Calculated properties

r²SCAN gives the (20-21) surface of Ba3Pt7Ag8 (P-62m) a surface energy of 1.16 J/m2.
r2SCAN+rVV10 gives Ba₅Bi₃ (P6₃/mcm) a formation energy of -1.16 eV/atom.
a learned potential, on slabs that it relaxed and DFT didn't gives Ge15P8Te4 (Pm-3n) (face: (1 0 0)) a mean surface energy of the equilibrium shape, from slabs that a learned potential relaxed and DFT didn't of 0.64 J/m², a share of the equilibrium shape on its main form of face, from slabs that a learned potential relaxed and DFT didn't of 38 %, a flatness of the equilibrium shape, from slabs that a learned potential relaxed and DFT didn't of 1, an elongation of the equilibrium shape, from slabs that a learned potential relaxed and DFT didn't of 1, a sphericity of the equilibrium shape, from slabs that a learned potential relaxed and DFT didn't of 0.96 and a share of the equilibrium shape on {100}, from slabs that a learned potential relaxed and DFT didn't of 14 %.
r2SCAN+rVV10 predicts that HSi (P3̄m1) has a net magnetic moment of 0.00 μB/atom.
r²SCAN predicts that Co₅Ir₁₃Mn₂ (R3m) has a largest atomic moment of 3.43 μB, a magnetisation of 0.03 T, a size of the spin polarisation at Fermi level of 10 % and a lead of parallel spins over the best other order of -43 meV per magnetic atom.
a search for hops corrected in HSE06 (with a learned potential, which alone relaxed some or all structures) predicts that F₈Li₅Sc (P4₃32) (ion: Li, by: vacancy, directions: 3) has a migration barrier for Li by vacancies in all three directions, by HSE06 of 0.21 eV.
r²SCAN predicts that alpha-Ta5Si3 (I4/mcm) has a formation energy of -0.67 eV/atom. In the lab, it shows a formation enthalpy of -335 kJ/mol (298 K).
r²SCAN predicts that the (100) face of L10 GaMn has a work function of 3.99 eV.